Calculated properties

rev-vdW-DF2 predicts that the MoO(CH<sub>3</sub>)Cl/Mo(110) adsorption system (remark: some starts fell apart, so it may be short-lived) has a shortest bond from adsorbate Mo to surface Mo of 2.42 Å, a shortest bond from adsorbate C to surface Mo of 2.46 Å, a shortest bond from adsorbate H to surface Mo of 2.10 Å, a shortest bond from adsorbate Cl to surface Mo of 2.65 Å, a shortest bond from adsorbate O to surface Mo of 2.10 Å and a Mo-C bond length within the adsorbate of 2.17 Å.
rev-vdW-DF2 gives Mo(HF)NF adsorbed on Mo/N-terminated β-Mo2N(001) (remark: some starts fell apart, so it may be short-lived) a shortest bond from adsorbate Mo to surface Mo of 2.46 Å, a shortest bond from adsorbate F to surface Mo of 2.17 Å, a shortest bond from adsorbate N to surface Mo of 2.08 Å, a longest Mo-F bond length within the adsorbate of 2.30 Å, a F-H bond length within the adsorbate of 1.01 Å and a Mo-N bond length within the adsorbate of 1.80 Å.